Computed values

Calculations on the (110) B2 RuTi surface [Pm-3m, cubic] (6.5-Å-thick slab) with BLYP yield a work function of 4.2 eV. Calculations on the (0001) ω-titanium surface (15.8-Å-thick slab) with DFT-PBEsol yield a work function of 3.7 eV. When Ti (hcp, P63/mmc) is measured, the work function is 4.45 eV ((0001) face). Calculations on the (010) C4HfMo2Ti surface [C2/m, monoclinic] (6.2-Å-thick slab) with DFT-PBE yield a work function of 3.9 eV. Calculations on a film with its surfaces parallel to the (11-20) planes of AgAl (ca. 9 Å thick, outermost aluminum exchanged for tin) with revPBE+D3 yield a work function of 3.9 eV.